Calculated properties

When BaSn2Ge2 in I4/mmm is calculated with DFT-r2SCAN, the enthalpy of formation is -0.25 eV per atom.

When LiCo2IO6 in R3 is calculated with DFT-PBEsol, the enthalpy of formation is -1.02 eV per atom.

When Ca₂Sc₂Sb₂P in I4/mmm is calculated with r2SCAN+SOC (remark: doubtful: it includes the strain energy of another functional's geometry), the enthalpy of formation is -1.23 eV per atom.

When Pt₈ZnIn₅Ga₂ in Amm2 is calculated with PET-OMAD-S (machine-learned potential), the enthalpy of formation is -0.41 eV per atom.

We ran rVV10 on PtSe₂ in R-3m and found that its enthalpy of formation is -0.34 eV per atom.

When ordered Ag₂Si₀.₅Ge₀.₅S₃ in Cm is calculated with DFT-HSE06, the enthalpy of formation is -0.38 eV per atom.

When ordered Au₂Sn₀.₅Si₀.₅Sb in Imma is calculated with DFT-PBEsol, the enthalpy of formation is -0.03 eV per atom.

When InGaAlTe₄ in I-4 is calculated with DFT-HSE06 (remark: doubtful: it includes the strain energy of another functional's geometry), the enthalpy of formation is -0.39 eV per atom.

We ran DFT-PBEsol on TiTa₂NbMo₄ in R-3m and found that its enthalpy of formation is -0.14 eV per atom.

We ran DFT-HSE06 on ordered Hg₀.₅Zn₀.₅S₀.₂₅Te₀.₇₅ in Cm and found that its enthalpy of formation is -0.44 eV per atom.

When RbAlS2 in C2/c is calculated with DFT-r2SCAN, the enthalpy of formation is -1.53 eV per atom.

When ordered W₀.₅Mo₀.₅Ge₂ in P4/mmm is calculated with DFT-HSE06 (remark: doubtful: it includes the strain energy of another functional's geometry), the enthalpy of formation is -0.06 eV per atom.

We ran PET-OMAD-S (machine-learned potential) on BaAu₂AgGa in I-4m2 and found that its enthalpy of formation is -0.41 eV per atom.

We ran r2SCAN+D4 on Sr₂NF in Fd-3m and found that its enthalpy of formation is -2.11 eV per atom.

We ran DFT-HSE06 on Hg₃Se₂Te in Cc (remark: doubtful: it includes the strain energy of another functional's geometry) and found that its enthalpy of formation is -0.30 eV per atom.

We ran rMS-RPBEl on a two-dimensional structure of MgSn₇O₈ in Amm2 (layer count 1) (remark: doubtful: it includes the strain energy of another functional's geometry) and found that its enthalpy of formation is -1.24 eV per atom.

When Fe₅Ag₄Ni in Pmmm is calculated with PET-OMat-S (machine-learned potential), the enthalpy of formation is 0.35 eV per atom.

When Sn2PtSe4S2 in C2/m is calculated with rev-vdW-DF2, the enthalpy of formation is -0.40 eV per atom.

We ran r2SCAN-L on VNi₂Ge in P2₁/m (remark: doubtful: it includes the strain energy of another functional's geometry) and found that its enthalpy of formation is -0.20 eV per atom.

We ran SG4 on ordered Rb₂Te₀.₅S₀.₅Se₂ in Cm and found that its enthalpy of formation is -0.75 eV per atom.

We ran DFT-HSE06 on ZrPdIn₂ in Cmcm (remark: doubtful: it includes the strain energy of another functional's geometry) and found that its enthalpy of formation is -0.54 eV per atom.

When BaRh₆Si₄ in P-6m2 is calculated with PET-OMat-S (machine-learned potential), the enthalpy of formation is -0.77 eV per atom.

When Zr₂TiNbN₄ in P-6m2 is calculated with DFT-HSE06 (remark: doubtful: it includes the strain energy of another functional's geometry), the enthalpy of formation is -1.60 eV per atom.

We ran DFT-PBEsol on Ir₃Al₄ in R-3m and found that its enthalpy of formation is -0.81 eV per atom.

When TiAgIn in C2/m is calculated with DFT-HSE06 (remark: doubtful: it includes the strain energy of another functional's geometry), the enthalpy of formation is -0.12 eV per atom.

We ran DFT (LDA) on HfTaTeSSe2 in C2/m (remark: doubtful: it includes the strain energy of another functional's geometry) and found that its enthalpy of formation is -1.00 eV per atom.

We ran vdW-DF3-opt2 on Ag₄Zn in C2/m (remark: doubtful: it includes the strain energy of another functional's geometry) and found that its enthalpy of formation is -0.02 eV per atom.

We ran DFT (LDA) on YRu₂GeSi in I4mm (remark: doubtful: it includes the strain energy of another functional's geometry) and found that its enthalpy of formation is -0.78 eV per atom.

When Na2GaAlO4 in I-4 is calculated with DFT-PBEsol, the enthalpy of formation is -2.27 eV per atom.

We ran PET-OMAD-S+D3(BJ) (machine-learned potential) on a two-dimensional structure of Ga₂Te₅ in C2/m (layer count 1) and found that its enthalpy of formation is -0.01 eV per atom.

We ran r2SCAN+rVV10 on Ni₄Cu₅ in I4/mmm (remark: doubtful: it includes the strain energy of another functional's geometry) and found that its enthalpy of formation is 0.05 eV per atom.

When MgAsTe₂Br in C2/m is calculated with DFT-HSE06, the enthalpy of formation is -0.65 eV per atom.